Q: What does PBE0-D3(BJ)//ωB97X-D3(BJ) give for the InH₂(C₂H₄)⁻ + H dissociation channel of electron attachment to an isolated InH₃(C₂H₄) molecule (remark: not checked against measurements)?
A: The thermodynamic threshold (T = 0 K) is 1.80 eV.

Task: estimate the B2GP-PLYP-D3(BJ)//ωB97X-D3(BJ) result for the B(NH₂)₂ + F⁺ + 2e⁻ channel in the electron ionization of gas-phase BF(NH₂)₂ (remark: not checked against measurements).
Answer: thermodynamic threshold (T = 0 K) 24.53 eV